compound & space group & case & functional & remark & result \\
\hline
Sr2ZnSi2O7 & P-421m & Sb substituting for Zn, 1 in 4 & GGA-PBEsol & - & total magnetic moment per cell 1 μB; largest local magnetic moment (spin contribution) 0.186 μB \\
tetragonal TiCrCo2 & P4/mmm & neutral antisite cobalt on the titanium sublattice (Co(Ti)), 32-atom cell, chemical potentials of the pure elements & r²SCAN & doubtful & formation energy 1.38 eV \\
cubic MoNi5 & F-43m & tungsten substituting for molybdenum (W(Mo)), 1 out of 4 & HSE & - & energy of substitution -0.17 eV \\
orthorhombic Ag2Au6Al & Immm & - & EAM (force field) & - & B0 143 GPa \\
Mg2ScTaO6 & R3 & neutral Sc vacancy, 40-atom cell, from the pure elements & DFT-LDA & doubtful: it includes the strain energy of another functional's geometry & formation energy 14.46 eV \\
InGa4AlAs3N3 & P1 & - & HSE & - & calculated VBM–CBM gap 0.58 eV \\
tetragonal SrGaAlS4 & P4/nbm & mercury substituting for aluminum (Hg(Al)), 1 out of 4 & HSE & doubtful: it includes the strain energy of another functional's geometry & energy of substitution 5.02 eV \\
tetragonal MgYSc4(110) surface & P4/mmm & film thickness 9.4 Å & HSE & doubtful: it includes the strain energy of another functional's geometry & surface energy per unit area 1.05 J m⁻² \\